With r2SCAN meta-GGA, we obtain for GeZr3O8 [P-4m2] (remark: doubtful: it includes the strain energy of another functional's geometry) a formation energy of -3.12 eV/atom.
With DFT (PBEsol), we obtain for W3Nb4 [R3m] a formation energy of 0.35 eV/atom.
With DFT (PBEsol), we obtain for SnC3O8 [Cmmm] a formation energy of 0.11 eV/atom.
Calculations on YSc4AlN6 [Cm] with DFT-LDA (remark: doubtful: it includes the strain energy of another functional's geometry) yield a formation energy of -2.03 eV/atom.
Calculations on CdZnSSe [P3m1] with AM05 (remark: doubtful: it includes the strain energy of another functional's geometry) yield a formation energy of -0.62 eV/atom.
Calculations on ScIn2AlN4 [C2/m] with r2SCAN meta-GGA yield a formation energy of -0.74 eV/atom.
With DFT (PBEsol), we obtain for Sr2AsNbO6 [P4/mmm] a formation energy of -2.47 eV/atom.
Calculations on La2HgPbSi2 [Imm2] with DFT (PBEsol) yield a formation energy of -0.47 eV/atom.